Formula & System & Method & Remark & Result \\
\hline
(101)-oriented α-cristobalite SiO2 with surface concentrations of 2.4 × 10¹⁴ OSi(CH3)3/cm² and 2.4 × 10¹⁴ OH/cm² & F atom (in CHF2; bonded to C; one of 2 alike) of reacted CF2 (turned into CHF2 (with H from the slab, on C)), 0.61 nm⁻² coverage & HSE06 ΔSCF on r2SCAN+rVV10 geometries & not checked against measurements; one of several forms of this termination; other products may be lower & ΔBE(F 1s) vs. F bonded to C in CF2(g) -3.31 eV \\
In2O3 (Ia-3) with H on 2.08% of the O sites (9.5×10²⁰ cm⁻³) & periodic array of neutral dopants, at the undoped r2SCAN lattice, no spin-orbit coupling & LAK on r2SCAN geometries & the same calculation in HSE06 missed its lab check & Burstein–Moss shift of the undoped host at the same electron concentration in the rigid-band approximation 1.184 eV; rigid-band electron optical effective mass of the undoped host at equal carrier density 0.392 m_0; unscreened free-carrier plasma energy from rigid filling of the undoped host's conduction bands to the same electron concentration 1.83 eV \\